First-principles data

rVV10 predicts that an atomically thin sheet of ZnSr2O2I2 in I4/mmm (number of layers: 3) has an E_vac − E_VBM of 5.44 eV.

hybrid DFT (HSE06) gives the HfS(110) surface in I41md (17.9 Å slab) an E_vac − E_VBM of 2.96 eV.

r2SCAN+D3(BJ) predicts that the BiNa3O4(010) surface in P2/c (13.4 Å slab) has an E_vac − E_VBM of 4.98 eV.

hybrid DFT (HSE06) predicts that the (010) surface of Cd2ZnTe3 in Cc (13.5 Å film) has an E_vac − E_VBM of 5.76 eV.

hybrid DFT (HSE06) gives the (010) surface of Cd2HgSSe2 in Cmc21 (7.4 Å film) an E_vac − E_VBM of 6.20 eV.

DFT (PBEsol) predicts that the Sn3Se4(001) surface in C2/m (6.2 Å slab) has an E_vac − E_VBM of 4.80 eV.

r2SCAN+rVV10 predicts that the (100) surface of Rb2PdH4 in I4/mmm (9.0 Å film) has an E_vac − E_VBM of 4.73 eV.

TPSS predicts that the GeS2(010) surface in Fdd2 (20.7 Å slab) has an E_vac − E_VBM of 6.31 eV.